- bare Ru(0001), surface Ru atom (bonded to 9 Ru, and to O of the adsorbate; level with the adsorbate-free surface's top heavy atom) beside intact adsorbed MeCHO, coverage 0.99 per nm²: RPBE ΔSCF on r2SCAN+rVV10 geometries (remark: at best metastable, as a reacted form is lower) BE(Ru 3d5/2) relative to the Fermi edge with single-line experimental calibration 279.82 eV, ΔBE(Ru 3d5/2) vs. the substrate peak -0.17 eV
- β-Si3N4, substitutional Sb impurity at the N site (Sb_N), charge state -2, at the N site coordinated by 3 Si at 1.73–1.74 Å: DFT (r2SCAN) (remark: such values missed their lab check; the frozen core may make Si's shifts 10 to 20% too large) ΔEB(Si 2p) w.r.t. perfect bulk (initial-state approx., 1 atom, 1.8 Å from defect center) -2.56 eV, ΔEB(Si 2p) w.r.t. perfect bulk (initial-state approx., 1 atom, 1.9 Å from defect center) -1.53 eV, ΔEB(Si 2p) w.r.t. perfect bulk (initial-state approx., 1 atom, 2.0 Å from defect center) -1.52 eV, ΔEB(Si 2p) w.r.t. perfect bulk (initial-state approx., 1 atom, 3.0 Å from defect center) -0.72 eV, ΔEB(Si 2p) w.r.t. perfect bulk (initial-state approx., 1 atom, 3.2 Å from defect center) -1.52 eV, ΔEB(Si 2p) w.r.t. perfect bulk (initial-state approx., 1 atom, 3.6 Å from defect center) -1.48 eV
- gas-phase dissociation Ru(NMe2)2⁺ → Ru(NMe2) + NMe2⁺: ωB97M-V//ωB97X-D3(BJ) (remark: not checked against measurements; a ground state's spin is unsure; the ion is taken intact, though it has a lower isomer) dissociation energy D_0 5.20 eV
- amorphous InGaZnO4 capped with amorphous HfO2, added F atom (bonded to 2 Hf at 2.04 to 2.11 Å with an angle of 131°; 2.4 Å into the amorphous HfO2 from the interface) at an O vacancy with added 2 F (charge 0; 0.8 Å into the amorphous HfO2 from the interface) in a stack: r2SCAN ΔSCF on HSE06 geometries (remark: atoms' shifts narrowly missed their lab check; one small model of the interface; includes a wider rearrangement of the stack; atoms move off their sites) EB(F 1s) with respect to the VBM of a-InGaZnO4, calibrated with a single experimental peak 682.79 eV
- TMS-functionalized α-cristobalite SiO2(101) with 2.4 O-TMS and 2.4 OH per nm², surface Si atom (bonded to 4 O; 4.3 Å below the surface's top heavy atom; one of 4 alike): r2SCAN on r2SCAN+rVV10 geometries (remark: one of several forms of this termination) ground-state Bader charge of Si 3.23 e, final-state partial charge on Si from Bader analysis, including the charge of the core hole 3.51 e, spread of the Si 2p3/2 initial-state shifts across like atoms (highest minus lowest) 0.10 eV
- gaseous HfF3(OH)⁻, doublet, anion of: trifluoro(hydroxo)hafnium: ωB97X-D3(BJ) shortest Hf–F bond length (central atom to ligand) 1.976 Å, maximum centre-to-ligand Hf–F distance 1.998 Å, d(Hf–O) 2.016 Å, F-Hf-F bond angle (min.) 92 deg, maximum bond angle θ(F-Hf-F) 168 deg, minimum bond angle θ(F–Hf–O) 90 deg
- formation of MoO2Cl⁺ by gas-phase elimination of atomic H from the rearranged molecular ion MoO2HCl⁺: ωB97M-V//ωB97X-D3(BJ) (remark: not checked against measurements) dissociation energy D_0 3.61 eV
- Li2CuAs (P63/mmc), r2SCAN structure: HSE06 + Boltzmann transport with a constant mean free path (remark: the same calculation in r2SCAN missed its lab check; so anisotropic that a polycrystal's value can lie far from the mean) ordinary Hall coefficient for B ∥ a and ωcτ ≪ 1 at 295 K (RH < 0 for electrons) -72.2 ×10⁻¹⁰ m³/C, ordinary Hall coefficient R0 in the low-field limit (T = 295 K, H ∥ c, negative for electrons) 120 ×10⁻¹⁰ m³/C, ordinary RH at 295 K (low-field limit, directional average, negative if electron-like) -7.96 ×10⁻¹⁰ m³/C
- gas-phase dissociative electron attachment e⁻ + InMe2I → InMe2 + I⁻: PBE0-D3(BJ)//ωB97X-D3(BJ) (remark: not checked against measurements) thermochemical reaction threshold ΔE(0 K) 0.22 eV
- BPSG dielectric containing three boron and two phosphorus atoms per 14 silicon atoms (represented by Si28B6P4O75), reaction P-O + H2 → P-H + H-O of one molecule with one P-O bond, one 1.57 Å bond screened for low product energy, nearest neighbours 4 O for the attacked P and 1 P plus 1 Si for the leaving O, whose bond angle is 163°: PBE0-D3(BJ) on r2SCAN+rVV10 geometries (remark: barely checked against measurements; the glass is a bond-switching model; probably about 0.2 eV too low, to judge by coupled cluster on molecules; the highest of 2 saddles; the H passes by way of another atom; a higher saddle may lie on the way) energy of the transition state with respect to the separated reactants (free molecule and glass) 2.16 eV, activation energy relative to the molecule's lowest-energy state next to the bond 2.27 eV
- Si-I, complex of a F interstitial defect and the vacancy (F_i–Va_Si), charge +1, atom: F with 1 Si at 1.66 Å, part of the defect: PBEsol ΔSCF on r2SCAN geometries (remark: such values missed their lab check, which had only other elements; one k-point can split like atoms by about 0.3 eV) F 1s BE shift referenced to the F_i defect with charge +1 -2.09 eV
- gas-phase reaction SiMe3(iBu) → SiHMe3 + Me2C=CH2: transition-state theory on r2SCAN-D4//PBE0-D3(BJ) (remark: not checked against measurements) log10 of the first-order rate coefficient at the high-pressure limit, in s⁻¹, at 200 °C -22.6, log10 of the first-order rate coefficient at the high-pressure limit, in s⁻¹, at 300 °C -16.4, log10 of the first-order rate coefficient at the high-pressure limit, in s⁻¹, at 400 °C -12.0